Computed values

When KEuVO4 (Cmcm) is calculated with r2SCAN meta-GGA, the magnetisation is 0.73 T.
When Ni<sub>17</sub>MgY (R3m) is calculated with r2SCAN meta-GGA, the magnetisation is 0.49 T and the spin polarisation at Fermi level is -67 %.
When C<sub>28</sub>H<sub>18</sub>Br<sub>4</sub>CoF<sub>2</sub>N<sub>2</sub>O<sub>2</sub> (C2) is calculated with r²SCAN+rVV10, the magnetisation is 0.054 T.
We ran r2SCAN meta-GGA on AlYb<sub>2</sub>SbO<sub>6</sub> (I4/m) and found that its magnetisation is 0.019 T and its spin polarisation at Fermi level is -91 %.